HfCp(NMe2)3 on the bare (111) face of Ir, coverage 0.98 per nm², intact by rev-vdW-DF2 (remark: partly dissociated, with a bond stretched by over 18%) → shortest bond from adsorbate Hf to surface Ir 2.62 Å
O-deficient t-ZrO2 (P42/nmc) with 3.12% of O sites vacant and uncompensated, clamped to the polar phase's (111) plane at +2% biaxial strain, in its own lowest orientation, Zr32O62 cell by DFT-PBEsol (remark: not checked against measurements; the tetragonal cell has distorted in this method) → shortest cell edge in the pseudocubic setting 5.100 Å, b_pc (a_pc ≤ b_pc ≤ c_pc) 5.101 Å, long-axis lattice parameter of the pseudocubic cell 5.215 Å
tetragonal hafnium orthosilicate (I41/amd), complex formed by substitutional La on the Hf site and substitutional La on the Hf site, charge -1, spin 1/2, about C2h symmetry, nucleus: Si with 4 O at 1.60 to 1.61 Å, 1.61 Å from the atom with the most spin, mean of 2 alike by PBEsol on HSE06 geometries (remark: the isotropic part lacks core polarization) → ²⁹Si a_iso 10.0 MHz, anisotropic ²⁹Si hyperfine constant b (A∥ = a + 2b) -0.36 MHz
cubic nickel (Fm-3m), [010]-oriented step edge on the (100) face, unreconstructed, one layer high, from the vicinal (501) surface with terraces 8.7 Å wide by r2SCAN+rVV10 on rescaled PBEsol geometries (remark: this method missed its lab check) → step formation energy E_step per unit cell along the step 376 meV, step line energy 108.3 meV/Å
splitting of surface-bound BF into adsorbed boron and fluorine atoms on Rh(100) by harmonic transition-state theory on optB88-vdW//rev-vdW-DF2 (remark: the same calculation in rev-vdW-DF2 missed its lab check on barriers) → log10 of the forward rate coefficient in s⁻¹ at 200 °C -5.5, log10 of the forward rate coefficient in s⁻¹ at 300 °C -2.3, log10 of the forward rate coefficient in s⁻¹ at 400 °C -0.1, log10 of the reverse rate constant in s⁻¹ at 300 °C, per site at unit coverages 6.2
cubic boron nitride (F-43m), substitutional Mg on the B site, charge +1, spin 1, about C3v symmetry, nucleus: N with 4 B at 1.55 to 1.57 Å, 2.37 Å from the atom with the most spin, mean of 3 alike by r2SCAN on HSE06 geometries (remark: probably depends on the cell's size) → quadrupolar coupling constant C_Q for nitrogen-14 0.32 MHz, spin-up minus spin-down electron count in the atom's Voronoi cell 0.042 electrons
cubic BN (F-43m) doped with Be on 6.25% of the B sites (5.3×10²¹ cm⁻³), periodic array of neutral dopants, at the undoped r2SCAN lattice, no spin-orbit coupling by LAK on r2SCAN geometries (remark: not checked against measurements) → distance of E_F below the VB edge (undoped host, equal number of holes, jellium countercharge) 0.511 eV
reaction Ti(CH3CH(CH3)O)4* → Ti(CH3CH(CH3)O)3(CH3C(CH3)O)* + H* on Si-terminated C54-TiSi2(111) precovered with 3.3 N(CH3)2 per nm², 1.82 nm² cell by harmonic transition-state theory on RPBE//rev-vdW-DF2 (remark: may be too fast, as any rise to the separated fragments isn't counted; the reactant is unbound in this method, so this means little) → log10 of the forward rate coefficient in s⁻¹ at 200 °C -3.1, log10 of the forward rate coefficient in s⁻¹ at 300 °C -0.2, log10 of the forward rate coefficient in s⁻¹ at 400 °C 1.9
monoclinic hafnium dioxide, complex formed by substitutional Lu on the Hf site and substitutional La on the Hf site, charge -1, spin 1/2, about C1 symmetry, nucleus: O with 1 Hf at 2.07 Å, 1 O at 2.13 Å, 1 Lu at 2.14 Å and 1 La at 2.30 Å, with the most spin by r2SCAN on HSE06 geometries (remark: this charge is never the stable one; in a test radical the isotropic part was over 25% off the all-electron value) → isotropic ¹⁷O HFCC -79.5 MHz, anisotropic part b of the ¹⁷O hyperfine interaction (A∥ = a_iso + 2b) -82.2 MHz
gaseous MgCp2(OH2), name: aquabis(cyclopentadienyl)magnesium by ωB97X-D3(BJ) → ZPE 5.247 eV
a shorted capacitor of polar (Pca21) Hf0.5Zr0.5O2 (001) between Si-ended CoSi2(001) electrodes, 8 cation planes thick, ordered alloy, fluorite-type CoSi2 strained to fit the film, abrupt single-domain model, polarization counted from cubic fluorite, with 1/2 N added for each outermost cation at its top interface, polarized toward the top interface by HSE06 band edges on the r2SCAN+rVV10 line-up (remark: this method missed its lab check; the electrode is strained by up to 5.1%) → electron barrier Φ_e at the interface with negative bound polarization charge 1.88 eV, E_C − E_F at the interface that the polarisation points towards 1.41 eV, Schottky barrier for holes Φ_Bp (P away from the contact) 3.87 eV, φ_Bp at the interface where P points from the film into the electrode 4.34 eV
amorphous indium gallium zinc oxide with an atomic ratio of In:Ga:Zn = 2:3:1, H atom (neighbours In at 1.98 Å (which has 5 O), In at 2.13 Å (4 O), In at 2.40 Å (4 O); nearest O at 2.59 and 2.71 Å) at an O vacancy holding one H (charge +1; as H on metal; the missing O was bonded to 3 In; nearest metals In at 2.0 Å, In at 2.1 Å, In at 2.4 Å, Ga at 3.1 Å and Zn at 3.3 Å) by LAK on r2SCAN geometries (remark: such values missed their lab check, which had only other elements; a learned potential made the glass) → ²H NMR quadrupolar coupling parameter C_Q -0.027 MHz, quadrupolar asymmetry parameter η_Q 0.37
HCOOH* → COOH* + H* on Mo(321) precovered with 9.0 CO/nm², 1.11 nm² cell by rev-vdW-DF2 (remark: this method missed its lab check on clean surfaces' barriers; the layer rearranges into a higher form than its reference, and a lower one may exist; the layer has a lower arrangement that the search missed; the search may have missed a lower arrangement of the layer) → E_a,rev (from separately adsorbed products) 0.92 eV
amorphous oxide of Ga and Zn in the atomic ratio 2:1, O atom (neighbours Ga at 1.88 Å (which has 4 O), Ga at 1.88 Å (4 O), Ga at 2.03 Å (5 O); 3.34 Å from the defect) at an O vacancy (charge 0; the missing O was bonded to 2 Ga and 2 Zn; nearest metals Zn at 2.1 Å, Ga at 2.2 Å, Ga at 2.2 Å, Zn at 2.3 Å and Ga at 3.5 Å), 1 eV broadening, energy scale calibrated to ZnO's measured peak by LAK with a full core hole on r2SCAN geometries (remark: not checked against measurements; a learned potential made the glass) → cross section at the 1st of 2 maxima in the O K-edge NEXAFS spectrum 1.24 Mb, O K-edge XAS intensity at the top of peak 2 of 2 (as a cross section) 0.84 Mb
substitutional C on an O site with added H near the amorphous SiO2/amorphous InGaZnO4 interface, 1.2 Å into the amorphous SiO2 from interface 1 by HISS (remark: one site in one model; a metastable level in HSE06; includes a wider rearrangement of the stack; an unsure charge correction; its depth differs with its charge; the same calculation in HSE06 missed its lab check) → E_t − E_v (+2/+1), a-InGaZnO4 1.94 eV
monoclinic gallium aluminum nitride GaAl7N8 (Cm), Au at an interstitial site, an ordered alloy by DFT-r2SCAN (remark: the spin is unsure; a lower state may be missing) → no. of unpaired electrons for defect charge +1 0.0, no. of unpaired electrons for defect charge 0 1, no. of unpaired electrons for defect charge -1 0.0, Au site-projected magnetic moment inside the PAW augmentation sphere, defect charge 0 0.25 Bohr magnetons
Si(110), with one H on each top Si atom, ordered monolayer of the alkene C14H28 (Si-H* + R-CH=CH2 → Si-CH2CH2R*, R = dodecyl), 3.19 molecules per nm², 2 per cell by rev-vdW-DF2 (remark: not checked against measurements) → reaction energy per molecule relative to the uncoated surface and gas-phase molecules (negative = favorable) -2.26 eV, reaction energy per unit area relative to the uncoated surface and gas-phase molecules (negative = favorable) -7.2 eV/nm²
tetragonal germanium oxide, substitutional Mn on the Ge site, charge -1, spin 2, about D2h symmetry, nucleus: Mn with 6 O at 1.92 to 2.04 Å, part of the defect and with the most spin by DD-PBE0 on HSE06 geometries (remark: transition-metal guests' couplings missed their lab check; the orbital term is left out, and may be large) → isotropic part of the manganese-55 hyperfine interaction -135 MHz, A_aniso(⁵⁵Mn) (A∥ = A_iso + 2A_aniso) 34.4 MHz
diamond-cubic germanium, complex formed by F at an interstitial site and substitutional Bi, in its lowest form at each charge by DFT-HSE06 → relaxation volume ΔV_rel of the 0 charge state 24.1 Å3, strain derivative of the formation energy in charge state 0 under tensile biaxial strain in the (001) plane -142 meV/%, minimum ∂E_form/∂ε over orientations, uniaxial tension along [110] with lateral relaxation, charge state 0 -74 meV/%, dE_f/dε for uniaxial stress ∥ [110] (ε > 0 in tension, q = 0, max. over orientations) -65 meV/%
hafnium zirconate (Pc), complex formed by substitutional Y on the Zr site and substitutional N on the O site, polar orthorhombic phase, Hf and Zr in alternate (001) planes, charge 0, on the O site with 2 Hf at 2.04 to 2.13 Å and 1 Zr at 2.17 Å, atom: Y with 7 O at 2.16 to 2.99 Å and 1 N at 2.41 Å, part of the defect by PBEsol ΔSCF on r2SCAN geometries (remark: such values missed their lab check, which had only other elements) → Y 3d core-level binding energy shift relative to substitutional Y on the Hf site in charge state -1 0.16 eV
CuAu-ordered GaAlAs2 (P-4m2), Nb on Ga's site, an ordered alloy by DFT-HSE06 → photoluminescence linewidth at 300 K for recombination of a conduction-band electron with the defect in charge state +1 0.22 eV
H_i near the SiO2/Si-strained Si0.75Ge0.25(110) interface, 4.3 Å into the amorphous SiO2 from interface 1, bonded to 1 Si at charge +1, bonded to 1 Si at charge -1, Fermi level at the VBM of Si0.75Ge0.25, against H2 molecules by HISS (remark: one site in one model; its rebonding leaves an atom further out short of a bond; not checked against measurements) → formation energy of the defect with charge q = +1 0.68 eV, formation energy of the defect with charge q = -1 1.88 eV
amorphous Ga2O3, O atom (bonded to 3 Ga; 3.26 Å from the defect) at interstitial H (charge -1; as a hydroxyl; nearest metals Ga at 2.4 Å, Ga at 2.5 Å, Ga at 2.6 Å, Ga at 2.6 Å and Ga at 2.9 Å) by DFT-r2SCAN (remark: such values missed their lab check; a learned potential made the glass; metals trap two of the electrons; includes a lasting rearrangement of the glass) → ¹⁷O quadrupole coupling constant (C_Q) 3.91 MHz, quadrupolar asymmetry parameter η_Q 0.66
insertion channel of the gas-phase GeH2 + SiH2Cl2 reaction leading to GeH3SiHCl2 by ωB97X-D3(BJ) → Si···H separation in the product after cleavage of this bond 3.22 Å, residual Si···H Mayer bond order in the product after cleavage of that bond 0.00, product Si-Ge bond length (bond formed by the reaction) 2.36 Å, Mayer bond order of the new Si-Ge bond in the product 0.96, product Ge-H bond length (bond formed by the reaction) 1.54 Å, Mayer bond order of the new Ge-H bond in the product 0.95
SnS-type monolayer of Sn2SeTe (Sn and Se above, Sn and Te below), in a form with no polar shift, on the polar form's lattice by r2SCAN+rVV10 (remark: not checked against measurements) → energy referenced to the polar state 101.63 meV per 4-atom cell
Br migration from adsorbed ZrBr4 to adsorbed Al(N(CH3)2)3 to give Al(N(CH3)2)3Br* + ZrBr3* on Al-terminated D023-ZrAl3(110) by RPBE//rev-vdW-DF2 (remark: this method puts whole depositions too far uphill) → energy change of the surface reaction, each species adsorbed on its own 0.93 eV
rearranged form of fluorinated hexagonal La2O3(0001), with F, after adsorbing 6.7 HF per nm², 1.20 nm² cell by r2SCAN+rVV10 (remark: a rebuilt layer, which a real surface needn't reach; from a provisional projection) → avg. ICOHP of intact La–F/La–O back bonds, before modification, surface La binding 1 added F -3.21 eV, modified-surface average ICOHP of uncleaved back bonds to fluorine and oxygen, for surface lanthanum bound to 1 of the introduced fluorine atoms -3.07 eV
initially bare monoclinic ZrO2 (-111) surface at a HCl coverage of 3.0 nm⁻², 1.33 nm² cell by RPBE//r2SCAN+rVV10 (remark: a rebuilt layer, which a real surface needn't reach) → ΔV_vac relative to the unmodified surface, referenced to the bulk-like potential in the slab interior 0.41 eV
cubic Y2O3 (Ia-3), interstitial H next to interstitial O, charge +1, C1 symmetry, local vibrational mode: the 4th highest of 4, a bend or wag of H across its bond to O by DFT-r2SCAN (remark: the structure may be metastable in r2SCAN) → harmonic vibrational wavenumber 834 cm-1, harmonic vibrational frequency with ¹⁸O substituted for ¹⁶O at an O site 0.99 Å from the defect H atom 833 cm-1
(0001) Al0.25Ga0.75N capped with Al2O3, O atom (bonded to 3 Al at 1.82 to 1.85 Å; 1.5 Å from the defect's centre; 3.7 Å into the amorphous Al2O3 from the interface at the Ga face (0001) of Al0.25Ga0.75N) at an O vacancy (charge +2; 2.7 Å into the amorphous Al2O3 from the interface at the Ga face (0001) of Al0.25Ga0.75N) in a stack by HSE06 ΔSCF (remark: atoms' shifts narrowly missed their lab check; one small model of the interface; the glass has partly ordered) → O 1s core-level shift with respect to the mean binding energy in the interior of a-Al2O3 without the defect 1.38 eV
amorphous indium gallium zinc oxide with an atomic ratio of In:Ga:Zn = 1:3:6, Zn atom (bonded to 4 O at 1.96 to 2.02 Å), defect-free, quenched sample 6 by DFT-r2SCAN (remark: such values missed their lab check; a learned potential made the glass) → nuclear quadrupole coupling constant C_Q of ⁶⁷Zn 22.9 MHz, quadrupolar asymmetry parameter η_Q 0.48
amorphous SiBCN with 8% H (modelled as Si28B24N54C8H10), reaction B-N + CH3OH → B-OCH3 + H-N of one molecule with one B-N bond, at one 1.43 Å bond picked as typical, with the attacked B bonded to 2 N and 1 C, and the leaving N to 2 B and 1 Si at angles of 107° and 120° to the bond, with the molecule beside it, before it reacts by r2SCAN+rVV10 (remark: the glass is a bond-switching model) → d(B–N) between the attacked and leaving atoms 1.43 Å, d(B–O) between the attacked atom and the O from the molecule 5.35 Å, separation between the incoming molecule's O and the transferred H 0.98 Å, interatomic distance between the departing N and the migrating H 7.02 Å